Ta occupying the Al sublattice at the Σ9 (221)[11̄0] symmetric tilt boundary of CsCl-structured NiAl, 4.06 solute atoms per nm²
functional: PBEsol + Landauer transport
remark: the same calculation in r2SCAN missed its lab check on pure metals' clean boundaries; a lower structure may exist; may not be converged
specific resistance added to the clean boundary's: 0.34 fΩ m²
specific resistance: 1.40 fΩ m²
mean electron reflection probability: 59.8 %
Landauer conductance per area: 0.4273 ×10¹⁵ S/m²

Si₃H₈* dissociation to SiH₃SiH₂SiH₂* and H* on the Ni/Si-terminated NiSi(111) surface at a preadsorbed Cl coverage of 6.9 nm⁻², 1.16 nm² cell
functional: r2SCAN+rVV10//rev-vdW-DF2
remark: the same calculation in rev-vdW-DF2 missed its lab check on clean surfaces' barriers; an adsorbed state may be short-lived
activation barrier from the adsorbed reactant: 0.26 eV